crystal & space group & system & method & remark & result & measured \\
\hline
VRh3 & Pm-3m & In substituting for V, 1 in 8 & PBEsol & - & density of electronic states g(E) within roughly 0.4 eV on either side of the Fermi level 0.763 states/eV per atom & - \\
Li$_{2}$O$_{6}$SiTe & R3 & Ta$_{Te}$ center, 1 in 7 & PBEsol & - & total magnetic moment per cell 1 Bohr magnetons; highest spin moment of any atom 0.114 Bohr magnetons & - \\
CdZn3Se4 & Pmm2 & neutral Zn vacancy (site 1 of 2), 32-atom cell & LDA & doubtful: the moment doesn't fit the electron count, so bands are partly filled on this k-mesh & total magnetic moment per cell 0.839 Bohr magnetons; highest spin moment of any atom 0.179 Bohr magnetons & - \\
Al2PBi & I-42d & - & WC & - & hole conductivity effective mass (directional harmonic mean) 0.195 m_e & - \\
Rh2O3 & Pbcn & - & r2SCAN0 & - & theoretical maximum bandgap in the neighbourhood of the Fermi energy 3.701 eV; theoretical highest occupied to lowest unoccupied eigenvalue gap 3.701 eV & Rh2O3 (I, R-3c): band gap = 1.4 eV \\
ordered Sn$_{0.1}$Si$_{0.4}$Ge$_{0.5}$ & R3m & neutral Li$_{i}$ center, 30-atom cell, from the pure elements & PBEsol & doubtful: it relaxed to a cell whose proportions differ from the given one's by over 8% & formation energy E$_{f}$ 0.01 eV & - \\
Al$_{5}$Mo$_{2}$Ru & P4/mmm & Ag$_{Ru}$ center, 1 in 4 & PET-OMat-S (machine-learned potential) & - & substitution energy E$_{sub}$ 0.22 eV & - \\
CoFeNi$_{3}$(110) slab & I4mm & 3.5 Å film & r²SCAN & - & net magnetic moment μ 1.50 Bohr magnetons per atom & - \\
SiW$_{2}$ & I4/mcm & neutral C$_{i}$ center, 24-atom cell, Si-rich & r²SCAN & - & formation energy E$_{f}$ 2.88 eV & - \\
Hf$_{2}$S$_{8}$VZr & P2/m & Cl$_{S}$ center (next to 2 Hf and 1 V), 1 in 16 & vdW-DF-cx & - & density of electronic states g(E) within roughly 0.4 eV on either side of the Fermi level 0.276 states/eV per atom; spin polarisation in the vicinity of the Fermi level 88.91 %; total magnetic moment per cell 2.99 Bohr magnetons; highest spin moment of any atom 1.666 Bohr magnetons & - \\
AuSnU(11$\bar{2}$0) slab & P6$_{3}$/mmc & 7.5 Å film & LDA & - & density of electronic states g(E) within roughly 0.2 eV on either side of the Fermi level 1.733 states/eV per atom; spin polarisation in the vicinity of the Fermi level 61.93 %; highest spin moment of any atom 2.364 Bohr magnetons & - \\
C$_{2}$HfTaV & R3m & - & PBEsol & - & formation energy -0.62 eV per atom & - \\
Al$_{3}$Ge$_{2}$NiY$_{3}$(10$\bar{1}$0) slab & P$\bar{6}$2m & 17.9 Å film & PET-OMat-S (machine-learned potential) & - & surface energy per unit area 1.04 J/m² & - \\
YScPd4Sn2 & R-3m & Sb substituting for Sn, 1 in 8 & PBEsol & - & density of electronic states g(E) within roughly 0.4 eV on either side of the Fermi level 0.481 states/eV per atom & - \\
Cu2Ti3O8 & C2/m & Sb substituting for Ti (site 1 of 2), 1 in 6 & B3LYP & not the ground state & theoretical maximum bandgap in the neighbourhood of the Fermi energy 2.075 eV; theoretical highest occupied to lowest unoccupied eigenvalue gap 0.000 eV; total magnetic moment per cell 3 Bohr magnetons; highest spin moment of any atom 0.654 Bohr magnetons & - \\
RuCo2PtAl4 & - & (11-20) film, about 8 Å thick ({110} on the underlying cubic axes), with Si for the outermost Al & GAM & - & net magnetic moment μ 0.14 Bohr magnetons per atom & - \\